{"formula": "one Ru adatom on Ru(0001) with substitutional Pt at x = 0.25 in the first atomic layer", "xc": "r2SCAN+rVV10", "remark": "the added element's arrangement is assumed", "shortest distance to an Ru atom at the transition state of the lowest-barrier hop [Å]": 2.35, "adatom height at the transition state of the easiest hop, relative to the clean surface's outermost atom [Å]": 1.90, "Bader charge at the transition state for the most favourable hop [e]": 0.21, "magnitude of the adatom's Hirshfeld magnetic moment (spin only) at the easiest hop's transition state [μ_B]": 2.44}